a-InGaZnO4 at a low density of 5.24 g/cm³, O atom (bonded to 2 In and 2 Zn; 3.50 Å from the defect) at interstitial H (charge +1; as a hydroxyl; nearest metals Zn at 2.4 Å, Zn at 2.5 Å, In at 2.7 Å, Ga at 3.5 Å and In at 3.6 Å) | r2SCAN meta-GGA (remark: not checked against measurements; a learned potential made the glass; without the cell's charged background, about 0.2 eV higher per unit of positive charge; with the core hole its sign may differ) | initial-state O 1s binding-energy shift (relative to its element's mean in the defect-free film): 0.19 eV | initial-state O 1s binding-energy shift (relative to the same atom without the defect): 0.07 eV
gas-phase dissociative ionization e⁻ + Mo(MeCp)(CO)2(NO) → Mo(MeCp)(CO)(NO) + CO⁺ + 2 e⁻ | r2SCAN-D4//ωB97X-D3(BJ) (remark: not checked against measurements) | thermochemical threshold energy at 0 K: 16.25 eV